Simulation summary

Q: What does r2SCAN with semicore states give for an O atom (bonded to 1 In and 2 Ga at 1.83 to 2.12 Å) in amorphous In-Ga-Zn-O (In:Ga:Zn = 2:2:1) (non-defective cell, melt-quench realization 7) (remark: such values missed their lab check; a learned potential made the glass)?
A: The oxygen-17 quadrupolar coupling C_Q is 4.56 MHz.

Q: What does PBEsol (partly with r2SCAN force constants) + T-matrix and Boltzmann transport give for the Zn_i defect in zinc-blende Ge0.5Si0.5 [F-43m] (ordered structure, neutral charge state, defect concentration 1×10²⁰ cm⁻³) (remark: the same calculation in r2SCAN missed its lab check; from a small supercell, whose images affect the defect strongly; the real, disordered material conducts heat much less well)?
A: The lattice thermal conductivity at 300 K with defect scattering from force-constant changes only (defect mass neglected) is 67.4 W/mK.

Task: estimate the r2SCAN+rVV10 result for hexafluoroacetylacetone (enol) adsorbed on fluorinated β-Ga2O3(010), with 2.9 terminal F and 8.7 bridging F per nm² (coverage 0.73 × 10¹⁴ cm⁻², molecular state) (remark: the surface is metastable, as it has a lower form).
Answer: Bader net charge on the adsorbed molecule or its fragments 0.08 e and adsorption-induced vacuum level shift -0.72 eV

Task: estimate the transition-state theory on r2SCAN+rVV10 result for the reaction SiMe3* → SiMe2* + Me* (further dissociation; following SiMe3(NMe2) → SiMe3* + NMe2*; the grafted Si is bonded to three W of the surface) on bare W(110) surface (1.13 nm² supercell) (remark: not checked against measurements).
Answer: log k (base 10, s⁻¹), 100 °C 6.6, log k (base 10, s⁻¹), 200 °C 7.9, log k (base 10, s⁻¹), 300 °C 8.8 and log k (base 10, s⁻¹), 400 °C 9.5

Q: What does HSE06 on r2SCAN geometries give for a Zn atom (bonded to 4 O at 1.94 to 1.99 Å) in amorphous In-Ga-Zn oxide (In:Ga:Zn = 3:1:2) (defect-free, quenched sample 4) (remark: such values missed their lab check; a learned potential made the glass)?
A: The ⁶⁷Zn quadrupole coupling constant (C_Q) is 11.7 MHz.

Task: estimate the RPBE on rescaled rev-vdW-DF2 geometries result for boron substituted for one ruthenium atom 0.2 Å beneath the CsCl-type RuSi(110) surface terminated by both ruthenium and silicon (structural relaxation displaces boron from the site) (remark: the same calculation in rev-vdW-DF2 missed its lab check on pure metals).
Answer: substitutional incorporation energy (B source: gaseous BH3 minus 3/2 H2, Ru sink: crystalline Ru) 1.46 eV and segregation energy ΔE_seg referenced to a like site 4.2 Å beneath the surface (negative values favour this site) -1.44 eV

Task: estimate the optB88-vdW//rev-vdW-DF2 result for the reaction Me-amd* → CH3NC(CH3)NCH2* + H* on Al/Ir-terminated IrAl(110) (Me-amd: N,N'-dimethylacetamidinate) (remark: the same calculation in rev-vdW-DF2 missed its lab check).
Answer: energy barrier for the surface reaction from the adsorbed initial state 0.69 eV

Q: What does r2SCAN+rVV10 give for the reaction CCTBA → Co2(CO)6* + C6H10* (CCTBA = dicobalt hexacarbonyl tert-butylacetylene) on bare Ru(0001) (1.01 nm² cell) (remark: crowded by its periodic images; the saddle covers only part of the step; the saddle may be that of another motion)?
A: The Co-C interatomic distance at the TS geometry (min. of 4 bonds broken in the reaction) is 1.94 angstrom, the longest of the 4 scissile Co–C bond lengths in the TS geometry is 2.88 angstrom and the lower limit of the transition-state imaginary frequency is 154 cm^-1.

Task: estimate the RPBE on rescaled r2SCAN geometries result for a free-standing [0001] NW (diameter 0.76 nm) of MoP [P-6m2] (Mo5P5 per period, 10 atoms in total) (remark: functionals differ widely on its moments).
Answer: max. site magnetic moment 0.14 μB, algebraically smallest magnetic moment on any atom (largest moment defined as positive) 0.00 μB and sum of local magnetic moments per 10-atom cell 0.24 μB

Q: What does DFT (r2SCAN) give for an O vacancy holding one H in amorphous InGaZnO4 of low density (4.75 g/cm³) (charge +1, with H bonded to In at 1.75 Å, and 2.96 Å from the nearest O) (remark: a learned potential made the glass; this method's wavenumbers just missed their lab check)?
A: The highest H vibrational frequency in the harmonic approximation is 1599 cm^-1 and the Bader charge on H is -0.36 e.

Task: estimate the hybrid DFT (HSE06) result for Fe on Ga's site in wurtzite GaN [P63mc] (charge 0, spin 5/2, about C3v symmetry, nucleus: N with 3 Ga at 1.95 Å and 1 Fe at 1.97 Å, 1.97 Å from the atom with the most spin).
Answer: isotropic part of the nitrogen-14 hyperfine tensor 5.04 MHz, nitrogen-14 anisotropic hyperfine parameter (A∥ − a)/2 0.95 MHz, e²Qq/h (¹⁴N) -0.75 MHz, η_EFG 0.00, spin density integrated over the atom's Voronoi cell 0.162 electrons and PAW-sphere s spin population of the atom 0.010 electrons

Q: What does ωB97M-V//ωB97X-D3(BJ) give for Cl atom loss from gaseous ZnCl(NH2) to form Zn(NH2) (remark: not checked against measurements)?
A: The bond dissociation energy at 0 K is 4.62 eV.